compound  system  theory  remark  result
hydroxylated α-cristobalite SiO2(101) with 4.9 single silanols per nm²  reaction O-H* + Mn(MeCp)(CO)3 → O-Mn(CO)3* + MeCpH (first ligand exchange), 1.63 nm² supercell  HSE06-D3(BJ)//r2SCAN+rVV10  not checked against measurements  binding energy before reaction (negative if bound) -0.83 eV; energy change on going from the separated reactants to the separated products 1.63 eV; energy of reaction from isolated reactants to adsorbed products, before any product desorbs 1.03 eV; energy of desorption of the gaseous product 0.60 eV
(2×1) Si(100) with one hydrogen atom chemisorbed on each atom of the surface dimers  etch step (*Si)2(*SiH)Si• + HBr(g) → (*Si)2(*SiH)SiBr + H(g) (the dangling bond taking Br from HBr), cell area 1.18 nm²  HSE06-D3(BJ)//r2SCAN+rVV10 with a CCSD(T) cluster correction  not checked against measurements  binding energy of the reactant to the surface (negative if bound) -0.12 eV; ΣE(isolated products) − ΣE(isolated reactants) 0.21 eV; ΔE_rxn from isolated reactants to adsorbed products (before desorption) 0.26 eV; desorption energy E_des of the volatile product -0.05 eV
(2×1) Ge(100) with one bromine atom chemisorbed on each atom of the surface dimers  etch step (*Ge)2(*GeBr)GeBr + NH3(g) → (*Ge)2(*GeBr)Ge(NH2) + HBr(g) (NH3 replacing Br), cell area 1.28 nm²  r2SCAN+rVV10  not checked against measurements  binding energy of the reactant to the surface (negative if bound) -0.20 eV; ΣE(isolated products) − ΣE(isolated reactants) 0.78 eV; ΔE_rxn from isolated reactants to adsorbed products (before desorption) 0.54 eV; desorption energy E_des of the volatile product 0.24 eV